First-principles data

formula, case, method, remark, common logarithm of the transition-state theory (TST) rate per bond per second in 1 molar etchant at 80 °C
Si–N bond-breaking reaction between HF and SiH(OH)2-NHSiH3 (silicon nitride in the cluster approximation) under aqueous conditions, "3 added explicit waters, c(etchant) = 1 mol/L, along the associative path", PBE0-D3(BJ)/SMD//B3LYP-D4, this method missed its lab check; the change with temperature is unreliable; ωB97M-V's Si-N barriers are far below those from measured etch rates, 3.5
aqueous oxidation of the Si-C bond of Si(OH)3-CH3 (a cluster model of a low-k organosilicate) by HO2⁻, "extra explicit H2O: 3, etchant: 1 mol/L, reaction type: multistep oxidation", r2SCAN-D4/SMD//B3LYP-D4, this method missed its lab check; the change with temperature is unreliable, 1.6